- Ga2Se3 (P6122, hexagonal), P = 3 GPa: PBEsol calculated band gap E_g 1.19 eV; vs observed: Ga2Se3 (phase not stated) at ambient pressure: band gap = 1.9 eV